formula & symmetry & system & functional & remark & result \\
\hline
copper & #225 & glide on (001) with slip vector 1/2[110] & PBEsol on r2SCAN geometries & not checked against measurements & γ$_{usf}$ with in-plane atomic positions held fixed and relaxation along the plane normal 885 mJ/m² \\
MoS$_{2}$ (2H, freestanding monolayer, 2% biaxial tension) with Nb in place of one Mo atom & - & - & HSE06 & not checked against measurements & formation energy of the neutral defect, referenced to bcc Nb and bcc Mo -0.64 eV \\
the third transition state in the aqueous oxidation of the Si-Si bond of Si(SiH3)F2-SiH3 (a cluster model of silicon) by HO2⁻ & - & 3 further explicit waters, etchant at 1 mol/L, multistep oxidation; at this point: Si-O forms and Si-O breaks & B3LYP-D4/C-PCM & - & length of the Si–Si bond to the leaving group 2.333 Å; magnitude of the imaginary vibrational frequency 71 cm-1; incipient Si–O bond length 2.783 Å; ∠(incoming group···central atom–leaving group) 49 degrees \\
a 4-atom Pd cluster on α-cristobalite SiO2(101) with 4.9 single silanols per nm² & - & lowest form found, unreacted with the surface & r2SCAN+rVV10 & this method missed its lab check; may include a change of the surface itself; rests on an intact structure that is metastable against reacting with the surface & detachment energy of one atom to an isolated adatom 1.88 eV \\
3-cation-layer free-standing (0001) slab of hexagonal wurtzite AlN (P63mc) & - & 2×2 cell, with 1 × (N³⁻ added on the positive face and N³⁻ taken off on the negative face) per 33 Å² cell & r2SCAN+rVV10 & not checked against measurements; unsure, as the film's gap is nearly or fully closed in r2SCAN+rVV10 & surface energy per unit area (mean of both faces) 3.58 J/m2; formation energy E$_{f}$ with respect to bulk wurtzite (P63mc) 1241.4 meV per cation; E$_{vac}$ at the face with positive polarisation charge referenced to E$_{vac}$ at the face with negative polarisation charge -0.14 eV \\
amorphous InGaZnO4 of low density (5.24 g/cm³) & - & In atom (neighbours O at 2.09, 2.10, 2.15, 2.29, 2.29 and 2.43 Å; nearest metal Zn at 2.98 Å; 4.87 Å from the defect) at an O vacancy holding one H (charge 0; as H on metal; the missing O was bonded to 2 Ga and 1 Zn; nearest metals Ga at 1.8 Å, Ga at 2.0 Å, Zn at 2.3 Å, In at 3.4 Å and In at 3.9 Å) & r2SCAN & not checked against measurements; a learned potential made the glass; it may ionize in a larger cell; this method's Ga and In couplings were 30 to 70% too small in two measured radicals; the isotropic part lacks core polarization; this form is never the stable one in HSE06 & isotropic part of the ¹¹⁵In hyperfine tensor 120 MHz; ¹¹⁵In A-tensor principal value (smallest by absolute value) 117 MHz; principal hyperfine parameter A$_{ii}$ of ¹¹⁵In (second largest in magnitude) 117 MHz; largest-magnitude eigenvalue of the In-115 hyperfine matrix 124 MHz \\
monolayer SnS2 on a polar monolayer of α-In2Se3-type Ga2Se3 & - & 1×1 on 1×1 cells, the polar layer strained to fit, the polar layer's dipole away from SnS2, which lies on its sixfold side & rev-vdW-DF2 & not checked against measurements & energy per unit area required to separate the layers 17.80 meV/Å²; spacing of the atomic planes bounding the van der Waals gap 3.020 Å \\
amorphous Al2O3 with 7.2 OH per nm² & - & reaction [C2F3O2]* + Mo(CO)6 → [C2F3O2]Mo(CO)5* + CO at a full inhibitor layer of CF3COOH (bound by CF3COOH + OH* → C2O2F3* + H2O; 3.6 per nm²), 1.11 nm² cell, gas at 10 Pa & transition-state theory on HSE06-D3(BJ)//r2SCAN+rVV10 & not checked against measurements; an unconfirmed saddle; one patch of a glass that a learned potential made; the separated products may be too high; the slab has a lower form; with estimated vibrations & log10 of the net rate per site in s⁻¹ at 150 °C, for this reaction in the absence of competing ones -13.9; log10 of the net rate per site in s⁻¹ at 250 °C, for this reaction in the absence of competing ones -11.2; log10 of the net rate per site in s⁻¹ at 350 °C, for this reaction in the absence of competing ones -9.4 \\